TaNbC<sub>2</sub> (P4/mmm, tetragonal)
functional: PBEsol
density of electronic states g(E) within roughly 0.2 eV on either side of the Fermi level: 0.337 states/eV per atom
mean Fermi velocity ⟨v<sub>F</sub>⟩: 8.498 10⁵ m/s

Pd<sub>6</sub>GeBi (R-3m, rhombohedral)
functional: PBE
density of electronic states g(E) within roughly 0.2 eV on either side of the Fermi level: 0.599 states/eV per atom

Nb<sub>2</sub>Zr<sub>3</sub>N<sub>5</sub> (R-3m, rhombohedral)
functional: PBE
density of electronic states g(E) within roughly 0.2 eV on either side of the Fermi level: 0.389 states/eV per atom

ZrSi<sub>2</sub> (Fddd, orthorhombic), ε<sub>biax</sub> = +3% in the (001) plane
functional: PBE
density of electronic states g(E) within roughly 0.2 eV on either side of the Fermi level: 0.344 states/eV per atom

Mn<sub>2</sub>FeNi (P4mm, tetragonal), uniaxial [100] strain of +4.5%
functional: PBEsol
remark: doubtful
density of electronic states g(E) within roughly 0.2 eV on either side of the Fermi level: 1.163 states/eV per atom
mean Fermi velocity ⟨v<sub>F</sub>⟩: 2.923 10⁵ m/s
spin polarization near the Fermi level: 15.77 %
largest on-site spin moment: 1.866 μB
strain-induced change in total energy: 20.16 meV per atom
stress along the uniaxial loading direction (positive for tension): 12.84 GPa

Sr<sub>2</sub>TiZrSe<sub>6</sub> (P4/mmm, tetragonal)
functional: LAK
density of electronic states g(E) within roughly 0.2 eV on either side of the Fermi level: 0.156 states/eV per atom

V<sub>2</sub>SbAsS<sub>6</sub> (Cm, monoclinic), keeping the V<sub>2</sub>PAsS<sub>6</sub> lattice
functional: WC
density of electronic states g(E) within roughly 0.2 eV on either side of the Fermi level: 0.513 states/eV per atom
spin polarization near the Fermi level: 97.96 %
largest on-site spin moment: 1.898 μB

ReSTe (R3m), -1% biaxial strain in the (0001) plane
functional: r2SCAN+D3(BJ)
density of electronic states g(E) within roughly 0.2 eV on either side of the Fermi level: 0.752 states/eV per atom
mean Fermi velocity ⟨v<sub>F</sub>⟩: 3.148 10⁵ m/s
strain-induced change in total energy: 1.652 meV per atom
mean in-plane stress σ<sub>∥</sub> (positive = tensile): -1.202 GPa

Ba<sub>2</sub>BiNbO<sub>6</sub> (P4/mmm, tetragonal), under 8 GPa
functional: PBE
density of electronic states g(E) within roughly 0.2 eV on either side of the Fermi level: 0.137 states/eV per atom

MgInP<sub>2</sub>C<sub>2</sub> (Pmm2, orthorhombic)
functional: PBE
remark: doubtful
density of electronic states g(E) within roughly 0.2 eV on either side of the Fermi level: 0.291 states/eV per atom

β-MoGe2 (I4/mmm), +1% biaxial strain in the (001) plane
functional: LDA
density of electronic states g(E) within roughly 0.2 eV on either side of the Fermi level: 0.238 states/eV per atom
mean Fermi velocity ⟨v<sub>F</sub>⟩: 3.907 10⁵ m/s

Ir<sub>2</sub>ZnSi<sub>2</sub> (P-3m1, trigonal)
functional: PBE
density of electronic states g(E) within roughly 0.2 eV on either side of the Fermi level: 0.316 states/eV per atom

CoPtB (Fmmm)
functional: r²SCAN
density of electronic states g(E) within roughly 0.2 eV on either side of the Fermi level: 0.522 states/eV per atom
spin polarization near the Fermi level: -43.42 %
largest on-site spin moment: 1.595 μB

WSiC2 (P63mc), -1.5% biaxial strain in the (0001) plane
functional: PBE
density of electronic states g(E) within roughly 0.2 eV on either side of the Fermi level: 0.481 states/eV per atom
strain-induced change in total energy: 7.802 meV per atom
mean in-plane stress σ<sub>∥</sub> (positive = tensile): -7.216 GPa

Ge4S5Te2Se, sheet
functional: PBE
density of electronic states g(E) within roughly 0.2 eV on either side of the Fermi level: 0.284 states/eV per atom

beta-NiAl
functional: LDA
density of electronic states g(E) within roughly 0.2 eV on either side of the Fermi level: 0.396 states/eV per atom
mean Fermi velocity ⟨v<sub>F</sub>⟩: 7.241 10⁵ m/s

Ag3Au3Sb2 (R3m)
functional: PBE+D3(BJ)
density of electronic states g(E) within roughly 0.2 eV on either side of the Fermi level: 0.408 states/eV per atom

ScAsSe<sub>2</sub>Te<sub>2</sub> (P-6m2, hexagonal)
functional: r²SCAN
remark: doubtful
density of electronic states g(E) within roughly 0.2 eV on either side of the Fermi level: 0.657 states/eV per atom

B2 AlIr
functional: LDA
remark: doubtful
density of electronic states g(E) within roughly 0.2 eV on either side of the Fermi level: 0.252 states/eV per atom

CsTlF<sub>3</sub> (Pm-3m, cubic)
functional: r²SCAN
density of electronic states g(E) within roughly 0.2 eV on either side of the Fermi level: 0.191 states/eV per atom

Pt<sub>3</sub>NiGeSi<sub>3</sub> (Pm, monoclinic)
functional: LDA
density of electronic states g(E) within roughly 0.2 eV on either side of the Fermi level: 0.288 states/eV per atom

CdSnSSe (P4/mmm, tetragonal)
functional: LDA
density of electronic states g(E) within roughly 0.2 eV on either side of the Fermi level: 0.187 states/eV per atom
mean Fermi velocity ⟨v<sub>F</sub>⟩: 7.347 10⁵ m/s

Heusler Ag2InTm
functional: PBE+U
density of electronic states g(E) within roughly 0.2 eV on either side of the Fermi level: 2.327 states/eV per atom
mean Fermi velocity ⟨v<sub>F</sub>⟩: 1.590 10⁵ m/s
spin polarization near the Fermi level: -79.47 %
largest on-site spin moment: 1.397 μB

Cd<sub>2</sub>AsCl (R-3m, rhombohedral)
functional: rSCAN
density of electronic states g(E) within roughly 0.2 eV on either side of the Fermi level: 0.180 states/eV per atom
mean Fermi velocity ⟨v<sub>F</sub>⟩: 5.231 10⁵ m/s

β-CoAl
functional: revPBE
density of electronic states g(E) within roughly 0.2 eV on either side of the Fermi level: 0.411 states/eV per atom
mean Fermi velocity ⟨v<sub>F</sub>⟩: 3.173 10⁵ m/s
largest on-site spin moment: 0.000 μB

HfTiN<sub>2</sub> (P4/mmm, tetragonal)
functional: PBE
density of electronic states g(E) within roughly 0.2 eV on either side of the Fermi level: 0.424 states/eV per atom
mean Fermi velocity ⟨v<sub>F</sub>⟩: 7.130 10⁵ m/s
isotropic shear modulus μ (Hill approximation): 172.6 GPa
Hill-averaged Young's modulus: 426.5 GPa
elastic modulus C<sub>11</sub>: 489.1 GPa
elastic modulus C<sub>12</sub>: 194.8 GPa

FeMnCoNi (Pmmm, orthorhombic)
functional: PBE
density of electronic states g(E) within roughly 0.2 eV on either side of the Fermi level: 0.954 states/eV per atom
mean Fermi velocity ⟨v<sub>F</sub>⟩: 2.424 10⁵ m/s
spin polarization near the Fermi level: -61.74 %
largest on-site spin moment: 3.297 μB

SbTaS<sub>2</sub>Se<sub>2</sub> (P-6m2, hexagonal), ε = +1% along [11-20], all other strain components zero
functional: PBE+D3(BJ)
density of electronic states g(E) within roughly 0.2 eV on either side of the Fermi level: 0.614 states/eV per atom
strain-induced change in total energy: 0.848 meV per atom
stress along the uniaxial loading direction (positive for tension): 1.260 GPa

TaMoSeTe<sub>3</sub>, two-dimensional crystal, uniaxial strain of +2% in the sheet plane, transverse to the shortest primitive vector
functional: rev-vdW-DF2
density of electronic states g(E) within roughly 0.2 eV on either side of the Fermi level: 0.765 states/eV per atom
strain-induced change in total energy: 3.404 meV per atom
uniaxial membrane stress (negative in compression): 1.475 N/m

Nb<sub>4</sub>AsP<sub>3</sub> (Pmm2, orthorhombic), ε<sub>biax</sub> = -1% in the (001) plane
functional: LDA
density of electronic states g(E) within roughly 0.2 eV on either side of the Fermi level: 0.170 states/eV per atom

Fe4PtNi3 (C2/m), +0.5% biaxial strain in the (001) plane
functional: PBE
density of electronic states g(E) within roughly 0.2 eV on either side of the Fermi level: 0.644 states/eV per atom
spin polarization near the Fermi level: -47.85 %
largest on-site spin moment: 2.738 μB
strain-induced change in total energy: 0.454 meV per atom
mean in-plane stress σ<sub>∥</sub> (positive = tensile): 1.318 GPa

W<sub>3</sub>Cr<sub>3</sub>Ga<sub>2</sub> (Pmm2, orthorhombic), keeping the V<sub>3</sub>Cr<sub>3</sub>Ga<sub>2</sub> lattice
functional: optB88-vdW
density of electronic states g(E) within roughly 0.2 eV on either side of the Fermi level: 0.565 states/eV per atom